DFT results

| crystal | symmetry | method | electron-phonon coupling λ |
|---|---|---|---|
| KCo₂P₂ | #139 | linear response in r2SCAN | 0.19 |